First-principles data

the intermetallic SrIr (010) surface (Cmcm, #63) was studied in r2SCAN, where its adsorption energy E_ads of H at the r2SCAN level equals -0.77 eV, its adsorption energy of CH3 calculated with the r²SCAN functional equals 0.37 eV and its difference in adsorption energy (H minus CH3) at the r2SCAN level equals -1.14 eV.